First-principles data

[a collision-limit estimate on PBE0-D3(BJ)] gas-phase reaction BiH2(CF3) → BiH2 + CF3 (remark: not checked against measurements): log10(k∞,max/s⁻¹) at 200 °C = -3.5, log10(k∞,max/s⁻¹) at 300 °C = 0.2, log10(k∞,max/s⁻¹) at 400 °C = 2.8
[rev-vdW-DF2] Zn in place of one Si atom in the top plane of the Si-terminated hexagonal MoSi2(10-11) surface (remark: this method missed its lab check on pure metals): substitution energy E_sub (Zn on the Si site, elemental solid reference states) = 0.73 eV, impurity segregation energy, E(this site) − E(same site type 4.5 Å deep) = -0.16 eV
[r2SCAN+rVV10] (0001) face of beta-Si3N4 carrying 6.0 NH2 and 6.0 NH groups per square nanometer, etch step (*N)2SnF2 + H2O(g) → (*N)SnF2(OH) + *NH (H2O breaking the Sn-N back bond; once the site has reacted with 1 HF; Sn in place of the reacting Si atom; the site also has a dative bond to *NH2), periodic slab with a lateral area of 1.50 nm² (remark: not checked against measurements; other bonds change too): energy change on forming the product from the separated reactants at the most favourable site identified = -0.73 eV
[transition-state theory on optB88-vdW//r2SCAN+rVV10] pristine Ru(0001), reaction Hf(NMe2)4 → Hf(NMe2)3* + NMe2* (Hf(NMe2)4 = tetrakis(dimethylamido)hafnium) at a full inhibitor layer of acetylacetone (enol) (bound by Hacac → C5H7O2* + ½ H2; 2.5 per nm²), less one molecule per cell,, 1.57 nm² periodic slab, gas held at 10 Pa (remark: not checked against measurements; from a constrained structure, not a true saddle; the inhibitors move aside, over an unknown barrier; with estimated vibrations): log10[k(250 °C)/s⁻¹] for the adsorbed precursor state reacting = -7.2
[HSE06 on r2SCAN+rVV10 geometries] ZrO2, tetragonal, S.G. P42/nmc, cation sites 3.12% La and 3.12% Nb, stress-free, Zr30LaNbO64 SQS supercell, one configuration (remark: the same calculation in r2SCAN+rVV10 missed its lab check): total energy difference with respect to the polar Pca2_1 polymorph = 23.3 meV per formula unit
[B3LYP-D4/C-PCM] the second transition state in the aqueous oxidation of the Ge-Si bond of GeH(GeH3)2-SiH3 (a cluster model of SiGe) by H2O2, 3 further explicit waters, etchant at 1 mol/L, multistep oxidation; at this point: Ge-O forms, Ge-Si breaks, O-O breaks and 2 H transfers: internuclear distance of the scissile Ge–Si bond to the leaving group = 2.597 angstrom, unsigned wavenumber of the imaginary mode = 338 1/cm, d(Ge–O) of the forming bond = 2.731 angstrom, angle between the forming bond and the leaving-group bond = 38 deg
[r2SCAN+rVV10 with HSE06 band edges] tellurantimony (Sb2Te3), tin-for-tellurium substitution (Sn_Te), at the 6c position, 3 × Sb at ⟨d⟩ = 3.00 Å, under the growth limit most favourable to the dopant (Δμ_Sn = -0.34 eV, Δμ_Te = -0.22 eV, zero = pure element) (remark: an unsure finite-size correction; a lower state may be missing; not checked against measurements): defect formation energy of the -2 charge state for EF at the valence band edge = 1.14 eV, energy of defect formation with the Fermi level at the gap centre = 0.71 eV
[RPBE at r2SCAN's lattice] Si, pair made of a substitutional boron impurity and a hydrogen interstitial (B_Si–H_i), charge 0, C3v symmetry, local vibrational mode: the 2nd highest of 3, 2-fold degenerate: harmonic frequency calculated in the 64-atom host supercell with one k-point = 664 1/cm
[r2SCAN+rVV10//rev-vdW-DF2] CH3C(CH2)CH3 on the mixed nitrogen/titanium-terminated TiN (100) surface (remark: the same calculation in rev-vdW-DF2 missed its lab check): ΔE_ads (negative for stable adsorption) = -0.79 eV, formation energy relative to CH4(g) and H2(g) = 2.91 eV
[LAK on r2SCAN geometries] InGaZnO4 in a low-density amorphous state at 5.24 g/cm³, Zn atom (bonded to 5 O; 3.76 Å from the defect) at an O vacancy (charge 0; the missing O was bonded to 2 In and 1 Zn; nearest metals In at 1.6 Å, In at 1.7 Å, Zn at 2.2 Å, Ga at 3.2 Å and Zn at 3.3 Å) (remark: such values missed their lab check; a learned potential made the glass): C_Q(⁶⁷Zn) = -30.0 MHz
[r2SCAN + T-matrix and Boltzmann transport] alpha-Al2O3 [R-3c, No. 167], nitrogen-for-oxygen substitution (N_O), defects of charge -1 at 1 × 10²⁰ cm⁻³, no scattering by free electrons or holes (remark: this method missed its lab check on dopants that give free carriers; the defect's scattering is probably a little low): phonon thermal conductivity normal to the c-axis at 300 K = 37.5 W m-1 K-1, lattice thermal conductivity along the c axis at 300 K = 39.2 W m-1 K-1
[r2SCAN meta-GGA] amorphous Ga-Zn oxide (Ga:Zn = 1:1), Zn atom (neighbours O at 1.93, 2.01, 2.05 and 2.06 Å; H at 1.73 Å; nearest metal Zn at 2.97 Å; 1.73 Å from the defect) at interstitial H (charge 0; as H on metal; nearest metals Zn at 1.7 Å, Zn at 2.0 Å, Ga at 3.0 Å, Ga at 3.1 Å and Ga at 3.1 Å) (remark: a learned potential made the glass; the isotropic part lacks core polarization; this form is never the stable one in HSE06): a_iso(⁶⁷Zn) = -6.0 MHz, smallest-magnitude principal component of the zinc-67 hyperfine interaction = -5.6 MHz, principal ⁶⁷Zn hyperfine coupling constant of intermediate magnitude = 14.8 MHz, principal ⁶⁷Zn HFCC (largest in magnitude) = -27.2 MHz
[r2SCAN on r2SCAN+rVV10 geometries] H-containing amorphous SiOCN (11 at.% H, simulated as Si40O40N18C10H14), one triplet O2 molecule, at one cell's bottleneck, in a ring of 11 Si, 1 C, 3 N and 7 O atoms, centred 2.2 Å from the nearest atom of the undisturbed glass, closest contact O to H 2.36 Å (remark: not checked against measurements; the glass is a bond-switching model; the search can miss sites where the gas takes an electron or reacts): energy barrier for permeation from the gas phase to the highest saddle point on the most favourable path through the glass = 0.21 eV, diffusion energy barrier ΔE_diff (top of the easiest pathway through the glass, with the lowest-energy site as zero) = 0.31 eV
[ωB97M-V//ωB97X-D3(BJ)] gas-phase fragmentation of the rearranged TiH2⁺ cation to H⁺ and neutral TiH (remark: not checked against measurements): dissociation energy D_0 = 9.30 eV
[r2SCAN + defect scattering theory] orthorhombic Ni2Si [Pnma, No. 62], titanium-for-nickel substitution (Ti_Ni), Ni (4c), 1NN: Si, 2.32 Å (remark: not checked against measurements): direction-averaged residual resistivity per atomic percent in the dilute limit = 42.0 μΩ cm per at.%, a-axis residual resistivity per atomic percent in the dilute limit = 42.3 μΩ cm per at.%, dilute-limit defect resistivity per at.% for current along b = 41.3 μΩ cm per at.%, residual resistivity increase per at.% of defects along [001], dilute limit = 42.4 μΩ cm per at.%
[r2SCAN meta-GGA] Σ51 (551)[1-10] symmetric tilt grain boundary in fluorite CoSi2 (remark: may include another fault beside the boundary; a lower structure may exist; may depend on the cell's size): r_max of interstitial sites (site centre to nearest nucleus) = 2.39 angstrom
[r2SCAN meta-GGA] fluorite CaF2, sodium-for-calcium substitution (Na_Ca), lowest-energy configuration for each charge state (remark: the supercell may bias an open shell's anisotropy; not checked against measurements): lower bound over defect orientations of the formation energy change per unit tensile biaxial strain in the (001) plane, charge +1, Fermi level at VBM = -63 meV/%, biaxial strain coefficient of the defect formation energy ((001) plane, tensile positive), highest value over all orientations, charge state +1, Fermi energy at the valence-band edge = 17 meV/%, lowest slope of formation energy vs. tensile strain among defect orientations, uniaxial stress along [110], charge +1, Fermi level at the valence band maximum = -18 meV/%, formation energy change per unit tensile strain under [110] uniaxial stress, highest value over orientations, q = +1, EF at the valence band maximum = 5 meV/%
[DFT (PBEsol)] α-cristobalite SiO2(101) with 4.9 NH2 per nm², band of the Hf-N stretch of N bonded to two C and Hf (mixed with the rock of CH3 bonded to C; rock of CH3 bonded to N; 2 modes per cell) at the reacting site after the step N-H* + Hf(NEtMe)4 → N-Hf(NEtMe)3* + HNEtMe, 1.6 nm² cell (remark: not checked against measurements; one of several forms of this termination; the product may have lower forms; rough, from few k-points): in-plane infrared intensity Ix + Iy per cell = 140 km/mol
[transition-state theory on ωB97M-V//PBE0-D3(BJ)] the gas-phase reaction BEt3 + NH3 → BEt2(NH2) + C2H6 (remark: not checked against measurements; the barrier from the reactants' complex may be much higher): log10 of the rate per molecule in s⁻¹ at a co-reactant partial pressure of 100 Pa and 200 °C = -8.2, log10 of the rate per molecule in s⁻¹ at a co-reactant partial pressure of 100 Pa and 300 °C = -6.4, log10 of the rate per molecule in s⁻¹ at a co-reactant partial pressure of 100 Pa and 400 °C = -5.0
[HSE06 (relaxed in HSE06)] V_OH defect (one H inside an O vacancy) in a-In-Ga-Zn-O with In:Ga:Zn = 1:4:1, EF at the CBM, chemical potentials referenced to ½O2 and ½H2 (remark: a learned potential made the glass; not checked against measurements): standard deviation of the defect formation energy across sites (q = +1) = 0.35 eV
[rev-vdW-DF2] CH2CHCH2 overlayer on NiAl(110) with both Al and Ni exposed, simulation cell of 0.94 nm² in the surface plane (remark: not checked against measurements): ΔEf per adsorbate at 1.1 nm^-2 vs. CH4(g) and H2(g), mean = 2.89 eV, ΔEf per adsorbate at 2.1 nm^-2 vs. CH4(g) and H2(g), mean = 2.97 eV, ΔEf per adsorbate at 3.2 nm^-2 vs. CH4(g) and H2(g), mean = 3.01 eV, ΔEf per adsorbate at 4.3 nm^-2 vs. CH4(g) and H2(g), mean = 3.03 eV, ΔEf per adsorbate at 5.3 nm^-2 vs. CH4(g) and H2(g), mean = 3.31 eV, ΔEf per adsorbate at 8.5 nm^-2 vs. CH4(g) and H2(g), mean = 3.82 eV
[ωB97M-V/SMD//B3LYP-D4 with no outer waters] uncharged aqueous species [In(C3H2O4)(OH)(H2O)3], octahedral, singlet, ligand bound by 2 carboxyl O; ligand, in any protonation state: malonate: E_HOMO = -9.970 eV, E_LUMO (possibly a diffuse state) = 0.219 eV, solvation energy from a continuum solvent model = -296.5 kJ/mol, dipole moment μ = 21.45 D
[ωB97M-V//ωB97X-D3(BJ)] the gas-phase ion-pair formation e⁻ + CHF2Br → CHF2⁺ + Br⁻ + e⁻ (remark: not checked against measurements): thermodynamic threshold (T = 0 K) = 8.28 eV
[RPBE at r2SCAN's lattice] GaP, pair made of an oxygen-for-phosphorus substitution and a zinc-for-gallium substitution (O_P–Zn_Ga), trigonal C_3v center, charge q = 0: average O–Ga bond length (3 bonds of the defect O, 64-site supercell, single k-point) = 2.046 angstrom